First-principles data

ThOI₂ (space group R3m, no. 160) by r2SCAN+D3(BJ) -> calculated widest gap near the Fermi level 1.864 eV, calculated gap between filled and empty levels 1.864 eV
Y2ZrSb3 (space group I4/mmm), (110) surface, 12.0 Å film by r2SCAN+SOC -> density of states within about 0.2 eV of the Fermi level 0.331 states/eV per atom